First-principles data

At the BEEF-vdW level, La2Y2O [P4/mmm] (remark: doubtful: the cell and its end members may not have kept one structure) shows a La4O–Y4O mixing energy (Pm-3m endmembers as reference) of -43.99 meV/atom.